Computed values

## a-InGaZnO₄ obtained at a quenching rate of 270 K ps⁻¹, In atom (neighbours O at 2.07, 2.10, 2.13, 2.13 and 2.17 Å; nearest metal Ga at 3.10 Å; 5.12 Å from the defect) at an O vacancy holding one H (charge 0; as H on metal; the missing O was bonded to 1 In, 1 Ga and 2 Zn; nearest metals Ga at 1.8 Å, Zn at 1.9 Å, Zn at 2.2 Å, In at 2.4 Å and Zn at 3.4 Å)
LAK on r2SCAN geometries results
remark: not checked against measurements; a learned potential made the glass; it may ionize in a larger cell; the isotropic part lacks core polarization; this form is never the stable one in HSE06
a_iso(¹¹⁵In): 115 MHz
¹¹⁵In HFCC (smallest-magnitude principal component): 113 MHz
principal value of A(¹¹⁵In) with the second-largest magnitude: 113 MHz
principal hyperfine parameter A_ii of ¹¹⁵In (largest in magnitude): 118 MHz